compound, space group, case, method, remark, result
ordered Ca₃BiAs₀.₅P₀.₅, P2₁/c, "La_Ca, 4e site, x = 0.25, y = 0.69, z = 0.05, in the growth limit that most favours the defect", r2SCAN+rVV10 with HSE06 band edges, further charges may be stable, formation energy with Fermi level in mid gap 0.53 eV
La4PTe2S, P2/m, "(001) surface, ending in half a plane of Te over 2 La", r2SCAN+rVV10, -, surface energy 1.16 J/m²
KLiWO₄·H₂O, Pbca, "neutral V_H, 8c site (0.25, 0.64, 0.47), under H-rich conditions", r²SCAN, -, formation energy 3.13 eV
smithsonite (ZnCO₃), R3̄c, S_O, r2SCAN with HSE06 band edges, further charges may be stable, zero phonon line (electron capture at charge +1) 4.57 eV; relaxation energy (electron capture at charge +1) 0.80 eV; mean phonon energy (electron capture at charge +1) 90 meV; lower bound on the Huang Rhys factor (electron capture at charge +1) 8.9; classical barrier to nonradiative capture (electron capture at charge +1) 4.41 eV; emission peak if radiative (electron capture at charge +1) 3.77 eV
MoEuO₄F(001) surface, P2₁/c, "O-terminated, with F (out of OF), O (out of OF) and Mo beneath, from the bulk band edges", r²SCAN, -, ionization energy 8.70 eV
8H-SiC, -, "B_C, Wyckoff site 2b, x = 1/3, y = 2/3, z = 0.22", r2SCAN with HSE06 band edges, -, zero phonon line (electron capture at charge 0) 1.76 eV; relaxation energy (electron capture at charge 0) 0.33 eV; mean phonon energy (electron capture at charge 0) 93 meV; lower bound on the Huang Rhys factor (electron capture at charge 0) 3.5; classical barrier to nonradiative capture (electron capture at charge 0) 1.55 eV; emission peak if radiative (electron capture at charge 0) 1.43 eV
M'-type TaLuO₄, -, "V_O, Wyckoff site 4g, x = 0.27, y = 0.43, z = -0.0, growth conditions minimizing the defect's E_form", r2SCAN with HSE06 band edges, further charges may be stable, formation energy with Fermi level in mid gap -0.17 eV
tausonite (TiSrO₃), -, W_Sr, r2SCAN with HSE06 band edges, "further charges may be stable; The perfect crystal gains by a distortion that a defect or a carrier set off in another calculation, so it is probably unstable at 0 K, and these numbers are for the undistorted form", unpaired electrons (charge +4) 0.00; unpaired electrons (charge +3) 1; unpaired electrons (charge +2) 2
Cu₂Zn₀.₃₃₃Mg₀.₆₆₇SiSe₄, Pmn2₁, statistically disordered mixed crystal, r²SCAN, -, mean nearest neighbour distances (Zn–Se) 2.49 Å; mean nearest neighbour distances (Mg–Se) 2.58 Å
TiYGe(103) surface, I4/mmm, "terminated by a half-occupied layer of Ti, with Ge beneath", r²SCAN, -, moment within spheres of topmost atoms (Ti) 1.11 μB
CaSr₂BN₃, P4/mmm, "V_N, crystallographic site 1a located at 0, 0, 0", DD-RSH-CAM, further charges may be stable, transition level above valence band (+3/+2) 0.71 eV; transition level below conduction band (+3/+2) 1.47 eV; transition level above valence band (+2/+1) 1.54 eV; transition level below conduction band (+2/+1) 0.64 eV; transition level above valence band (+1/0) 2.18 eV; transition level below conduction band (+1/0) 0.00 eV
Te₂O₅, P2₁, "V_O, crystallographic site 2a located at 0.17, 0.58, 0.79", r2SCAN with HSE06 band edges, further charges may be stable, transition level above valence band (+2/0) 1.32 eV; transition level below conduction band (+2/0) 1.84 eV; transition level above valence band (0/-1) 2.41 eV; transition level below conduction band (0/-1) 0.75 eV; transition level above valence band (-1/-2) 3.15 eV; transition level below conduction band (-1/-2) 0.02 eV